HfAl2O5 in non-crystalline form, one Ar atom, at one cell's bottleneck, in a ring of 4 Al, 2 Hf and 6 O atoms, centred 1.37 Å from the nearest atom of the undisturbed glass, closest contact Ar to Al 2.30 Å / transition-state theory on r²SCAN+rVV10 (remark: not checked against measurements; a learned potential made the glass; bonds of the glass change; the top is approximate, as no saddle converged; uncertain by an order of magnitude or more; a real film may be far more permeable) / common logarithm of that cell's permeation coefficient in mol/(m s Pa) for a dilute gas at 25 °C: -103.4 / common logarithm of that cell's permeation coefficient in mol/(m s Pa) for a dilute gas at 200 °C: -70.5 / common logarithm of that cell's permeation coefficient in mol/(m s Pa) for a dilute gas at 400 °C: -53.8
cubic BAs (F-43m), Ir on B's site, in the growth that favours it most, with chemical potentials relative to the elements of -1.97 eV for Ir and -0.24 eV for B / r²SCAN with HSE06 band edges (remark: not checked against measurements) / defect formation energy ΔHD,q (q = +2, EF = EV): 3.79 eV / defect formation energy ΔHD,q (q = +1, EF = EV): 3.94 eV / defect formation energy ΔHD,q (q = 0, EF = EV): 4.75 eV / defect formation energy ΔHD,q (q = -1, EF = EV): 6.29 eV / defect formation energy ΔHD,q (q = -2, EF = EV): 8.66 eV / defect formation energy with EF halfway between the VBM and CBM: 4.75 eV
A-type La2O3, substitutional Cr on the La site (Cr(La)), charge +1, spin 1, about C3v symmetry, nucleus: La with 7 O at 2.33 to 2.69 Å, 3.38 Å from the atom with the most spin, mean of 3 alike / DD-PBE0 on HSE06 geometries / Voronoi spin population of the atom: 0.003 electrons
wurtzite GaN, Be–Cd defect pair (Be(i)–Cd(Ga)), charge +1, C1 but nearly Cs symmetry, local vibrational mode: the 7th highest of 7, in a phonon gap / DFT (r2SCAN) / lower of the kinetic energy distribution (KED) fractions for the 2 gallium atoms 2.29 Å from the defect's beryllium: 0.04
reaction SiH3Cl* → SiH3* + Cl* on Si-terminated MnP-type RhSi(011) (axes b < a < c) precovered with 8.8 Cl per nm², supercell area of 1.58 nm² / RPBE//rev-vdW-DF2 (remark: the reactant is unbound in this method, so this means little) / Ea from the adsorbed reactant: 2.62 eV
amorphous HfO2 with 6.7 OH per nm², recoil ejection of Hf(OH) from the surface, single trajectory, 21.96 eV kick to the whole Hf(OH) group along the outward normal (5 Hf-O surface bonds, Hf 3.64 Å below the topmost atom), 1.19 nm² cell at 0 K, fragment taken as the kicked atoms with the ligands they carried, less any lost on the way / r²SCAN molecular dynamics (remark: may be off, as the trajectory didn't conserve energy well; a learned potential made the glass) / inward force on the departing fragment at 102.57 fs: 2.06 eV/Å / inward force on the departing fragment at 124.96 fs: 1.42 eV/Å / inward force on the departing fragment at 147.2 fs: 0.48 eV/Å / inward force on the departing fragment at 171.47 fs: 1.98 eV/Å / inward force on the departing fragment at 198.63 fs: 1.16 eV/Å / inward force on the departing fragment at 227.11 fs: 1.14 eV/Å
isolated Ga adatom on W(110) / RPBE (remark: the same calculation in r2SCAN+rVV10 missed its lab check on barriers) / Ed (hopping, easiest direction): 0.402 eV
amorphous phase of In-Ga-Zn-O with 2:1:3 cation stoichiometry, In atom (bonded to 5 O; to 6 O without the defect; 3.37 Å from the defect) at interstitial H (charge -1; as H on metal; nearest metals Zn at 1.7 Å, Zn at 1.7 Å, Zn at 2.6 Å, Zn at 2.7 Å and Zn at 3.0 Å) / LAK on r²SCAN geometries (remark: such values missed their lab check, which had only other elements; a learned potential made the glass; usually not the lowest form at this charge; includes a lasting rearrangement of the glass) / ¹¹⁵In quadrupole coupling C_Q (eQV_zz/h): 215 MHz
amorphous Ga-Zn oxide (Ga:Zn = 2:1), O atom (bonded to 2 Ga and 1 Zn; 3.55 Å from the defect) at an O vacancy (charge +2; the missing O was bonded to 2 Ga and 1 Zn; nearest metals Ga at 1.9 Å, Ga at 2.1 Å, Zn at 2.5 Å, Ga at 3.4 Å and Ga at 3.5 Å) / HSE06 on r²SCAN geometries (remark: such values missed their lab check; a learned potential made the glass; the sign means little, as η is near 1) / C_Q(¹⁷O): -3.35 MHz
amorphous indium zinc oxide with an atomic In:Zn ratio of 1:2, 24 In atoms, undefected host, quenched structure no. 6 / DFT (r2SCAN) (remark: not checked against measurements; a learned potential made the glass) / standard deviation of per-atom In 1s binding-energy shifts in the initial-state approximation: 0.17 eV / minimum minus mean In 1s binding energy in the initial-state approximation: -0.32 eV / ΔBE_max(In 1s) (initial-state approximation, referenced to the site average): 0.49 eV
F⁻-mediated splitting of Si(OH)2F-OSi(OH)3 (SiO2 model cluster) at its Si–O bond under aqueous conditions, associative pathway, 2 additional explicit waters, etchant concentration 1 mol/L / LC-ωPBE-D3(BJ)/SMD//B3LYP-D4 (remark: this method missed its lab check; the change with temperature is unreliable) / per-bond log10 TST rate (rate in s⁻¹) for 1 M etchant at T = 80 °C: 3.3
hydroxylated wurtzite ZnO(0001) bearing 5.6 bridging OH groups per nm², reaction O-H* + O-ZnCl* → (O)2Zn* + HCl (later ligand exchange; following O-H* + ZnCl2 → O-ZnCl* + HCl; the grafted Zn is bonded to one O and one OH of the surface), cell area 1.08 nm² / HSE06-D3(BJ)//r²SCAN+rVV10 (remark: the polar slab has an unscreened field) / calculated pre-reaction bandgap of the thin slab with surface states included: 2.86 eV / E_HOMO − E_vac of the slab before the reaction step: -5.91 eV / vacuum-referenced LUMO level of the slab prior to the reaction: -3.06 eV / calculated final-state band gap Eg of the thin slab (with surface states, without any gas-phase product): 2.63 eV / E_HOMO (slab, vs. vacuum, after reaction, any gas product removed): -5.89 eV / lowest unoccupied eigenvalue of the final-state slab (E_vac = 0, any gas-phase product removed): -3.26 eV
HCO adsorbed on Ru(10-15) with an O precoverage of 8.9 nm⁻², supercell area of 1.35 nm² / rev-vdW-DF2 (remark: the layer rearranges into a higher form than its reference, and a lower one may exist; the search may have missed a lower arrangement of the layer) / nearest surface Ru distance from adsorbate C: 1.98 Å / nearest surface Ru distance from adsorbate O: 2.14 Å / C–H bond length in the adsorbate: 1.11 Å / C–O bond length in the adsorbate: 1.25 Å
OH-terminated α-cristobalite SiO2(101) with 4.9 single Si-OH groups per nm², band of the bend of OH bonded to Si (mixed with the Si-O stretch of OH bonded to Si; motion of the slab's own bonds; the higher in wavenumber of 2 such; 4 modes per cell), 1.6 nm² surface cell / HSE06-D3(BJ) (remark: such values missed their lab check in r2SCAN+rVV10) / ω_harm (intensity-weighted mean): 987 cm-1
amorphous gallium zinc oxide with an atomic Ga:Zn ratio of 5:1, O atom (bonded to 2 Ga and 1 Zn at 1.84 to 1.97 Å), undefected host, quenched structure no. 5 / DFT (r2SCAN) (remark: such values missed their lab check; a learned potential made the glass) / C_Q(¹⁷O): 5.55 MHz / η (EFG): 0.61
BP (F-43m) with Mg on 3.12% of the B sites (1.3×10²¹ cm⁻³), periodic array of neutral dopants, at the undoped r2SCAN lattice, no spin-orbit coupling / TASK on r²SCAN geometries (remark: not checked against measurements; one dopant per cell can't show mixed charge states) / free-hole-to-acceptor ratio p/NA: 1
amorphous In-Ga-Zn oxide (In:Ga:Zn = 2:3:1), O atom (bonded to 1 In and 2 Ga at 1.82 to 2.17 Å), defect-free, quenched sample 6 / DFT (r2SCAN) (remark: such values missed their lab check; a learned potential made the glass) / C_Q(¹⁷O): 4.94 MHz / η (EFG): 0.25
reaction HfCp(NH)Cl* → HfCp(NH)* + Cl* on Hf/N-terminated HfN(100) / harmonic transition-state theory on r²SCAN+rVV10//rev-vdW-DF2 (remark: the same calculation in rev-vdW-DF2 missed its lab check on barriers) / log10 kf(200 °C) in s⁻¹: 5.8 / log10 kf(300 °C) in s⁻¹: 7.1 / log10 kf(400 °C) in s⁻¹: 7.9 / log10(k_rev/s⁻¹) at 300 °C, per site at unit coverages: 7.6
single Si adatom on Si(100)-(2×1), with one Cl on each dimer atom / HSE06//r²SCAN+rVV10 (remark: the same calculation in r2SCAN+rVV10 missed its lab check on barriers; the adatom is metastable, as it's lower once it enters or rearranges the surface; it may sink or react before it hops; may depend on the cell and k-mesh) / activation energy for adatom hopping in the second easiest direction: 1.356 eV
Fe(CO)3(PF3)⁻ formation through loss of neutral CO in DEA to gaseous Fe(CO)4(PF3) / ωB97M-V//ωB97X-D3(BJ) (remark: not checked against measurements; the double hybrid and the other functionals disagree) / thermodynamic threshold (T = 0 K): -0.82 eV
trigonal Ni2Al3 (P-3m1), D5₁₃ lattice, sheared in [-12-10] on (0001) with the cell free to relax all other stresses / DFT (r2SCAN) (remark: the indices depend on the axes' setting, which may be turned 180° about c from the usual one) / interatomic distance of the Al-Al neighbours stretched most by the load at 17.5% strain in shear: 3.067 Å / interatomic distance of the Al-Al neighbours stretched most by the load at 19.2% strain in shear: 3.171 Å / interatomic distance of the Al-Al neighbours stretched most by the load at 20.1% strain in shear: 3.237 Å / interatomic distance of the Al-Al neighbours stretched most by the load at 21% strain in shear: 3.343 Å
amorphous SiO2 capped with amorphous HfO2, O atom (bonded to 1 Si at 1.62 Å and 1 Hf at 1.98 Å with an angle of 130°; 2.4 Å from the defect's centre; 1.5 Å into the amorphous SiO2 from the interface) at interstitial H (charge -1; 1.5 Å into the amorphous SiO2 from the interface) in a stack / PBEsol ΔSCF on HSE06 geometries (remark: atoms' shifts narrowly missed their lab check; one small model of the interface; includes this model's interface dipole) / core-level shift (CLS) of O 1s from its mean binding energy inside the pristine (defect-free) amorphous HfO2: -0.31 eV / initial-state component of the O 1s binding-energy shift, referenced to the average peak position inside the pristine a-HfO2: -1.05 eV / final-state contribution to the O 1s core-level shift relative to the mean line inside defect-free amorphous HfO2: 0.74 eV
amorphous Al2O3 capped with amorphous ZrO2, Zr atom (bonded to 5 O at 2.01 to 2.12 Å; 3.6 Å from the defect's centre; 0.8 Å into the amorphous ZrO2 from the interface) at an O vacancy (charge +2; 4.1 Å into the amorphous ZrO2 from the interface) in a stack / PBEsol ΔSCF on HSE06 geometries (remark: atoms' shifts narrowly missed their lab check; one small model of the interface; includes a wider rearrangement of the stack) / core-level shift (CLS) of Zr 3d from its mean binding energy inside the pristine (defect-free) amorphous ZrO2: 0.60 eV / initial-state component of the Zr 3d binding-energy shift, referenced to the average peak position inside the pristine a-ZrO2: 0.49 eV / final-state contribution to the Zr 3d core-level shift relative to the mean line inside defect-free amorphous ZrO2: 0.11 eV
chd adsorbed on Mo(110) precovered with 1.1 PhMe per nm², 1.75 nm² cell, chd: 1,3-cyclohexadiene / optB88-vdW//rev-vdW-DF2 (remark: the same calculation in rev-vdW-DF2 missed its lab check on clean surfaces) / adsorption energy E_ads (negative = bound): -2.36 eV
cubic TiN (Fm-3m), randomly distributed W_Ti substitutional defects, concentration 6% on the titanium sublattice, 2.9 per 100 sites overall / r²SCAN on PBEsol geometries / N(EF): 0.39 states/(eV atom)
polar Pca2₁ phase of Hf0.25Zr0.75O2 with 6.25 cat.% Gd and compensating vacancies on 1.56% of O sites, unstressed, one Zr23Hf7Gd2O63 special quasi-random structure, single-domain, long axis labelled 1, positive 3 along the polarization relative to the fluorite parent phase / DFT (LDA) (remark: not checked against measurements) / elastic constant C44: 83 GPa / elastic constant C55: 82 GPa / elastic constant C66: 117 GPa
the reaction Al(C2H5)2(CH3O)* → Al(C2H5)2* + CH3O* on Al-terminated D023-ZrAl3(110) / harmonic transition-state theory on rev-vdW-DF2 (remark: this method missed its lab check on barriers; a reactant or product has no intact minimum) / log10 kf(200 °C) in s⁻¹: 7.3 / log10 kf(300 °C) in s⁻¹: 8.2 / log10 kf(400 °C) in s⁻¹: 8.9 / log10 of the reactive sticking coefficient at 300 °C: 0.0
gaseous GeMeI3, name: triiodo(methyl)germane / G0W0@ωB97X-D3(BJ)//ωB97X-D3(BJ) / binding energy of the occupied level numbered 7 from the HOMO, degenerate sets counted once: 15.2 eV / binding energy of the occupied level numbered 8 from the HOMO, degenerate sets counted once: 16.6 eV
amorphous indium zinc oxide with an atomic In:Zn ratio of 5:1, O atom (bonded to 3 In and 1 Zn; to 2 In and 1 Zn without the defect; 3.17 Å from the defect) at interstitial H (charge -1; as a hydroxyl; nearest metals Zn at 2.4 Å, Zn at 2.4 Å, Zn at 2.5 Å, In at 2.5 Å and In at 3.1 Å) / HSE06 on r²SCAN geometries (remark: such values missed their lab check; a learned potential made the glass; metals trap two of the electrons, and in HSE06 such forms are almost never as stable as charge +1; includes a lasting rearrangement of the glass) / C_Q(¹⁷O): -1.89 MHz
CH3CH(CH3)NCH2 adsorbed on Al-terminated NiAl(100) / optB88-vdW//rev-vdW-DF2 (remark: the same calculation in rev-vdW-DF2 missed its lab check) / adsorption energy E_ads (negative = bound): -2.85 eV / formation energy referenced to gas-phase CH4, NH3 and H2: 1.26 eV
layered hexagonal AlN alloyed with Sr and Zr (12.5% and 12.5% of the cation sublattice, respectively), flat layers imposed, fully relaxed, single Al36Sr6Zr6N48 SQS / DFT (r2SCAN) (remark: not checked against measurements) / relative energy (wurtzite phase = 0): 216.6 meV per formula unit
reaction Pt(CH3)3(Cp)* → Pt(CH3)3* + (Cp)* on Si-terminated PtSi(011) (axes b < a < c) precovered with 3.8 N(CH3)2 per nm², supercell area of 1.58 nm² / rev-vdW-DF2 (remark: this method missed its lab check on clean surfaces' barriers; DFT didn't follow the whole path) / Ea from the adsorbed reactant: 1.22 eV / apparent activation energy relative to the gas-phase reactant: 0.71 eV